| Formula | Space group | Case | Theory | Density of states within about 0.4 eV of the Fermi energy [states/eV per atom] |
|---|---|---|---|---|
| WRuIr2O8 | #65 | +0.5% (010) biaxial strain | DFT (r2SCAN) | 0.359 |